Calculated properties

| Crystal | Symmetry | Case | Theory | Remark | Result |
|---|---|---|---|---|---|
| Ir1 O8 Ru1 Sr4 | Cmmm, no. 65 | - | r²SCAN | - | net magnetic moment μ 0.22 μB/atom |
| InGa5PAs5 | Pm | neutral Ga vacancy (site 3 of 5), 24-atom cell, from the pure elements | r²SCAN+D4 | doubtful | energy of formation 3.80 eV |
| Al2 Cu1 Ni2 Ti1 | Amm2, no. 38 | - | r²SCAN+rVV10 | - | density of states within about 0.4 eV of the Fermi energy 0.667 states/eV per atom |
| Ag1 In1 Mg2 S4 | Cm, no. 8 | (010) surface, 6.1 Å thick film | r²SCAN | - | electron affinity χ 4.12 eV |